aqueous-phase scission of the tin–oxygen bond in Sn(OH)3-OSn(OH)3 (a molecular model for SnO2) by the HF2⁻ ion, no further explicit waters, etchant at 1 mol/L, a path on which the metal first binds the new group / ωB97M-V/SMD//B3LYP-D4 (remark: this method missed its lab check; includes the metal's uptake of water; the metal may hold too few waters; with so few waters the separated reactants lie too high, so the etchant seems too reactive; forms with a further bridge, which can be much lower, were left out) / E_el(INT1, bond intact, new non-water group on the metal) − E_el(separated reactants): -108.1 kJ/mol / electronic energy at the second saddle point (forming Sn···F bond) with the separated reactants taken as zero: -81.7 kJ/mol / ΔE_elec (separated reactants → Int2, bond intact, new metal-bound group other than H2O): -156.9 kJ/mol / E_elec(TS3, H transfer) − ΣE_elec(isolated reactants): -92.8 kJ/mol
silicon–hydrogen bond cleavage by the OH⁻ ion in water for silicon modeled as a SiH(SiH3)F-H cluster, 3 extra explicit H2O, [etchant] = 1 M, associative pathway / ωB97M-V/SMD//B3LYP-D4 (remark: this method missed its lab check) / first-intermediate (adduct) electronic energy relative to the free reactants: -93.8 kJ/mol / ΔE_elec of INT2 (bond broken, new group on the center) vs. separated reactants: -31.3 kJ/mol / E_elec(TS3, H transfer) − ΣE_elec(isolated reactants): -30.3 kJ/mol / E_elec(PC) rel. to isolated reactants: -137.5 kJ/mol
B-N bond hydrolysis of B(OH)2-NHBH2 (BN cluster model) in water, +3 explicit H2O, pure H2O, associative / ωB97M-V/SMD//B3LYP-D4 (remark: this method missed its lab check; a structure keeps a stray imaginary mode) / first-intermediate (adduct) electronic energy relative to the free reactants: -1.4 kJ/mol